compound & case & theory & remark & result \\
\hline
polar orthorhombic (Pca21) HfO$_2$ with Ti on 6.25% of the cation sites & -2% biaxially strained (001) film, disorder represented by a single Hf$_{30}$Ti$_2$O$_{64}$ SQS, concerted polarization flip via Pbcm as the oxygens pass between cations from one side of their plane to the other & HSE06 on r2SCAN+rVV10 geometries & - & calculated band gap (at the transition state) 4.8 eV \\
Sc-doped layered hexagonal AlN (41.7% of cation sites, layers held flat) & unstressed, disorder represented by a single Al$_{28}$Sc$_{20}$N$_{48}$ quasirandom cell & r2SCAN+rVV10 & the same calculation in HSE06 missed its lab check & calculated band gap (counting any defect levels) 1.7 eV \\